Calculated properties

| crystal | system | theory | remark | result |
|---|---|---|---|---|
| substrate-free HfO2 film 6 cation layers thick, cut parallel to the (100) plane of the antipolar Pbca crystal | 1 adsorbed HCl per face per 26 Å² surface unit cell, indices based on a 10.0 × 5.2 × 5.0 Å unit cell | r²SCAN+rVV10 | not checked against measurements; the bare film is only metastable | adsorption energy per HCl relative to the bare film (negative if favorable) -2.254 eV |
| a free-standing (110) film of 6 cation layers cut from tetragonal (P42/nmc) Hf0.5Zr0.5O2 | indexed on a 3.6 × 3.6 × 5.2 Å cell, Hf and Zr in alternate planes, with 2 H2O taken up on each face per 26 Å² cell | one-shot HSE06 on r²SCAN+rVV10 orbitals and geometries | the same calculation in r2SCAN+rVV10 missed its lab check; the bare film is only metastable; it may have no barrier to the lower form; only metastable | adsorption energy per H2O relative to the bare film (negative if favorable) -1.586 eV |